First-principles data

Calculations on AuCu₆Pd₃ in No. 11 with DFT (r2SCAN) yield a nearest-neighbour Cu–Cu distance of 2.54 Å, a nearest-neighbour bond length d(Pd–Cu) of 2.54 Å and a nearest-neighbour bond length d(Cu–Au) of 2.58 Å.

With r2SCAN+rVV10, we obtain for Br₇KSr₃ in No. 63 a nearest-neighbour bond length d(Sr–Br) of 3.00 Å and a nearest-neighbour bond length d(K–Br) of 3.08 Å.